LiNbN2 in Pnma by DFT-r2SCAN -> density 4.50 g/cm³, energy above competing phases -47 meV/atom, cohesive energy 5.54 eV/atom
Fe7Ga(PO4)8 in P1 by r2SCAN+U -> shear modulus 14 GPa, Young's modulus 26 GPa
orthorhombic HoRhO3 by DFT-HSE06 -> bulk modulus in HSE06 216 GPa, shear modulus in HSE06 84 GPa, Young's modulus in HSE06 223 GPa
HfMoAl in Amm2 by DFT-r2SCAN -> volume 17.5 Å³/atom
ZrRuAs (11-21) in P-62m by RPBE -> adsorption energy of H by RPBE -0.89 eV, adsorption energy of S by RPBE -2.64 eV, adsorption energy of H less that of S by RPBE 1.75 eV
HfCuSiAs in P4/nmm by r2SCAN+rVV10 -> volume 15.7 Å³/atom
V5B6 in Cmmm, no spin by DFT-r2SCAN -> formation energy -0.89 eV/atom
Nd5AlTe4 in I4/m by r2SCAN+rVV10 -> volume 31.6 Å³/atom
Sc5Ge2Sb2 (100) in Cmce by the study of adsorption in BEEF-vdW (on RPBE's structures) -> spread of the adsorption energy of O over BEEF-vdW's ensemble 0.60 eV
Ag2AlBS4 in I-4, interstitial Pd by the study of a defect (r2SCAN, against HSE06's band edges) -> defect's formation energy in mid-gap, under the growth that favours it 1.83 eV, interstitial's formation energy in mid-gap, from its element 1.37 eV
CaPd2Al3 in P6/mmm by DFT-r2SCAN -> formation energy -0.76 eV/atom
Li4Ba3Bi4 in Immm by r2SCAN+rVV10 -> shear modulus 24 GPa, Young's modulus 57 GPa